crystal  theory  remark  result
amorphous NbTaO5 on GaN  dielectric-dependent PBE0  a learned potential made the glass  computed insulator gap 5.089 eV
LaIr2 on AlN(0001)  r2SCAN  -  interface energy 1.82 J/m²
BeAu on ZnO(10-10)  r2SCAN  -  interface energy -0.45 J/m²
PtSe2 monolayer contacted by TaSe2  r2SCAN+rVV10 with HSE06 band edges  this method failed a lab check: a barrier's change between two contacts, against spectra  electron barrier 1.26 eV; hole barrier 0.482 eV
yellow TlI (010)/tetragonal BaTe2 (112) interface  r2SCAN+rVV10  -  work of separation 0.42 J/m²; shortest distance across 3.20 Å; interface dipole -0.10 eV
Fm-3m SrF2(111) on Fm-3m HfO2(111)  r2SCAN+rVV10 with HSE06 band edges  -  valence offset (film less substrate) -2.59 eV; conduction offset (film less substrate) 1.05 eV
crystalline HfAlN2/a-ZrO2 interface  r2SCAN  a learned potential made the glass; this method failed its lab check  effective work function 3.666 eV
tetragonal InGaP2 (100) [zincblende (110)] contacted by tetragonal HfH2 (112)  r2SCAN+rVV10 with HSE06 band edges  this method failed a lab check: a barrier's change between two metals on one substrate  electron barrier 1.06 eV; hole barrier 0.72 eV
tetragonal Zn3P2 (001)/orthorhombic RuP2 (101) junction  r2SCAN+rVV10 with HSE06 band edges  -  valence offset (film less substrate) 0.17 eV; conduction offset (film less substrate) 0.30 eV
antifluorite Rh2P (100)/tetragonal CaHI (001) interface  r2SCAN+rVV10  -  shortest distance across 2.78 Å; interface dipole 0.79 eV
cubic AlP (100)/monoclinic ZnAs2 (100) interface  r2SCAN+rVV10  -  work of separation 0.91 J/m²; shortest distance across 2.31 Å; interface dipole 0.61 eV
tetragonal CuInSe2 (110)/tetragonal CdGeAs2 (110) junction  r2SCAN+rVV10 with HSE06 band edges  not checked against measurements  valence offset (film less substrate) -0.35 eV; conduction offset (film less substrate) -0.06 eV
GaSb (001) with a Ni3Sn4 overlayer  r2SCAN with HSE06 band edges  this method failed its lab check  electron barrier 0.41 eV; hole barrier 0.13 eV
rhombohedral Pt3Te4 (0001)/tetragonal Ba3SiO5 (112) interface  r2SCAN+rVV10  -  shortest distance across 3.38 Å; interface dipole 2.06 eV
monolayer BiOCl on NbN(100)  r2SCAN+rVV10 with HSE06 band edges  this method failed a lab check: a barrier's change between two contacts, against spectra  hole barrier 4.154 eV
Ga2AsP (110) with a Hf4CuSi4 overlayer  r2SCAN with HSE06 band edges  this method failed its lab check  electron barrier 0.97 eV; hole barrier 0.84 eV